Simulation summary

[HSE06 ΔSCF on r2SCAN geometries] diamond-cubic germanium, Al(Ge)–F(i) complex, at the measured lattice, charge -2, atom: Ge with 3 Ge at 2.41 to 2.47 Å, 1 Al at 2.45 Å and 1 F at 2.81 Å, 2.4 Å from the defect (remark: such values missed their lab check; one k-point can split like atoms by about 0.3 eV): Ge 2p core-level binding energy shift from the defect-free crystal = -1.00 eV